We ran HSE06 on monoclinic In$_{2}$Al$_{5}$GaB$_{2}$P$_{10}$ (Cm) and found that its computed E$_{gap}$ is 1.05 eV.
We ran v2-sregTM on the trigonal Mo$_{2}$Al (10$\bar{1}$1) surface (P$\bar{3}$m1) (slab thickness = 4.4 Å) and found that its computed E$_{gap}$ is 0.00 eV.